{"compound": "α-cristobalite SiO2(101) with 4.9 single silanols per nm²", "system": "band of the Hf-O stretch of OH bonded to Hf (mixed with the motion of the slab's own bonds; the highest in wavenumber of 3 such; one mode per cell) at the reacting site before the step Hf-O-H* + SiH(NMe2)3 → Hf-O-SiH(NMe2)2* + HNMe2 (earlier: HfCl4 binds at O-H and loses Cl as HCl, then H2O replaces the grafted group's Cl with OH, releasing HCl (three times)), 1.6 nm² cell", "method": "GGA-PBEsol", "remark": "not checked against measurements; less sure, as it couples to atoms that were held", "absolute IR intensity A per cell (E-field perpendicular to the surface) [km/mol]": 63}
{"compound": "clean Si(001)-2×1", "system": "band of the symmetric Si-C stretch of C bonded to four Si (mixed with the motion of the slab's own bonds; skeletal bend at C bonded to four Si; one mode per cell) at the reacting site after the step SiH2Cl2(g) → SiHCl2* + H* (at the two atoms of one dimer (bare Si and bare C)), 2.4 nm² cell", "method": "rev-vdW-DF2", "remark": "not checked against measurements; the product may have lower forms", "absolute IR intensity A per cell (E-field perpendicular to the surface) [km/mol]": 0.3}
{"compound": "aminated monoclinic-phase HfO2(001) surface with 3.8 nm⁻² bridging NH2 plus 3.8 nm⁻² bridging OH", "system": "band of the rock of NH2 bonded to two Hf (one mode per cell) at the reacting site after the step N-H* + MoO2Cl2 → N-MoO2Cl* + HCl, 1.1 nm² supercell", "method": "GGA-PBEsol", "remark": "not checked against measurements; the product may have lower forms; rough, from few k-points", "in-plane infrared intensity Ix + Iy per cell [km/mol]": 160}
{"compound": "hydroxylated α-Al2O3(0001), with 15.3 bridging OH per nm²", "system": "band of the scissor of CH2 bonded to two C (mixed with the antisymmetric deformation of CH3 bonded to C; one mode per cell) at the reacting site after the step O-H* + Si(nPr)Cl3 → O-Si(nPr)Cl2* + HCl, 1.4 nm² cell", "method": "r2SCAN+rVV10", "remark": "not checked against measurements; the product may have lower forms", "absolute IR intensity A per cell (E-field perpendicular to the surface) [km/mol]": 0.0}
{"compound": "amorphous InGaZnO4 with 6.9 OH/nm²", "system": "band of the Al-O stretch of O bonded to Al, Ga and Zn (mixed with the skeletal bend at Ga bonded to five O; one mode per cell) at the reacting site before the step O-AlMe(OiPr)* + H2O → O-Al(OH)(OiPr)* + CH4 (earlier: AlMe2(OiPr) monomer binds at O-H and loses Me as CH4), 1.2 nm² supercell", "method": "GGA-PBEsol", "remark": "not checked against measurements; one small patch, and a learned potential made the glass; rough, from few k-points", "in-plane infrared intensity Ix + Iy per cell [km/mol]": 110}
{"compound": "otherwise hydrogen-saturated 2×1 germanium (001) surface", "system": "band of the antisymmetric deformation of GeH3 bonded to Ge (2 modes per cell) at the reacting site before the step GeH3* → GeH* + H2(g) (at the two atoms of one dimer (Ge-GeH3 and Ge-H)), 2.6 nm² supercell", "method": "r2SCAN+rVV10", "remark": "not checked against measurements", "absolute IR intensity A per cell (E-field perpendicular to the surface) [km/mol]": 0.8}
{"compound": "β-Si3N4(0001) with 6.0 NH2/nm² and 6.0 NH/nm²", "system": "band of the Si-N stretch of NH2 bonded to Si (one mode per cell) at the reacting site after the step N-Hf(NH2)(NMe2)2* + NH3 → N-Hf(NH2)2(NMe2)* + HNMe2 (earlier: Hf(NMe2)4 binds at N-H and loses NMe2 as HNMe2, then NH3 replaces the grafted group's NMe2 with NH2, releasing HNMe2), 1.5 nm² supercell", "method": "GGA-PBEsol", "remark": "not checked against measurements; another conformer than in r2SCAN+rVV10; the product may have lower forms", "absolute IR intensity A per cell (E-field perpendicular to the surface) [km/mol]": 6.8}
{"compound": "Si0.5Ge0.5(100) with every dimer's Si capped by OH and its Ge by H, the OH groups on alternate sides of the row", "system": "band of the Si-O stretch of OH bonded to Si (mixed with the bend of OH bonded to Si; motion of the slab's own bonds; the lower in wavenumber of 2 such; 3 modes per cell) at the reacting site before the step O-H* + MoO2Cl2 → O-MoO2Cl* + HCl, 1.2 nm² supercell", "method": "rev-vdW-DF2", "remark": "not checked against measurements; one random arrangement of the alloy", "absolute IR intensity A per cell (E-field perpendicular to the surface) [km/mol]": 200}
{"compound": "Ir(111)-(2×2)-O (fcc hollow, 1/4 ML)", "system": "band of the C-C stretch of CH bonded to two C and Ru (the lower in wavenumber of 2 such; 2 modes per cell) at the reacting site after the step RuCp2 → C10H9Ru* + H* (RuCp2 dissociates at a C-H bond of a ring), 1.0 nm² supercell", "method": "r2SCAN+rVV10", "remark": "not checked against measurements; the product may have lower forms", "absolute IR intensity A per cell (E-field perpendicular to the surface) [km/mol]": 0.6}
{"compound": "AlN(10-10) surface with each top-layer Al capped by one NH2 and each top-layer N by one H", "system": "band of the symmetric Hf-N stretch of NH2 bonded to Hf (one mode per cell) at the reacting site before the step N-H* + N-Hf(NH2)3* → (N)2Hf(NH2)2* + NH3 (earlier: HfCl4 binds at N-H and loses Cl as HCl, then NH3 replaces the grafted group's Cl with NH2, releasing HCl (three times)), 0.9 nm² supercell", "method": "r2SCAN+rVV10", "remark": "not checked against measurements", "absolute IR intensity A per cell (E-field perpendicular to the surface) [km/mol]": 68}
{"compound": "bare Mo(110)", "system": "band of the umbrella of CH3 bonded to Ga (one mode per cell) at the reacting site after the step GaMe3 → GaMe2* + Me*, 1.1 nm² cell", "method": "rev-vdW-DF2", "remark": "not checked against measurements; the product may have lower forms", "absolute IR intensity A per cell (E-field perpendicular to the surface) [km/mol]": 0.0}
{"compound": "hydroxylated monoclinic ZrO2(001), with 7.5 bridging OH per nm²", "system": "band of the O-H stretch of hydrogen-bonded OH bonded to two Zr (the higher in wavenumber of 2 such; one mode per cell) at the reacting site after the step O-H* + MoO2Cl2 → O-MoO2Cl* + HCl, 1.1 nm² cell", "method": "rev-vdW-DF2", "remark": "not checked against measurements; the product may have lower forms", "absolute IR intensity A per cell (E-field perpendicular to the surface) [km/mol]": 1.6}